DFT results

According to harmonic transition-state theory on optB88-vdW//rev-vdW-DF2, the reaction Ir(MeCp)(cod)* → Ir(cyclo[C(CH2)CHCHCHCH])(cod)* + H* on Ir(211) precovered with 5.5 H per nm² (1.82 nm² cell, cod: 1,5-cyclooctadiene) (remark: the same calculation in rev-vdW-DF2 missed its lab check on clean surfaces' barriers; an adsorbate's ring lies on the surface, and has nearly left its metal; the barrier may be far too high, as the path may not begin at the reactant's lowest pose; may be too fast, as any rise to the separated fragments isn't counted) has a log10 k_fwd (s⁻¹) at 200 °C of 3.4, a log10 k_fwd (s⁻¹) at 300 °C of 4.9 and a log10 k_fwd (s⁻¹) at 400 °C of 6.0.